DFT results

crystal & system & functional & remark & shift of the vacuum level from the unmodified surface (against the potential deep in the slab) [eV] \\
\hline
Ge(110):H, one H on each top Ge atom, after substituting Cl for 2.2 H per nm² & simulation cell with a 1.36 nm² cross-section parallel to the surface & r²SCAN+rVV10 & this method missed its lab check on level shifts & 0.67 \\